Computed values

AuNi2Zn (space group I-4m2) | MACE-MPA-0 (machine-learned potential) | lowest zone-center optical phonon frequency (negative if imaginary) 106.8 cm-1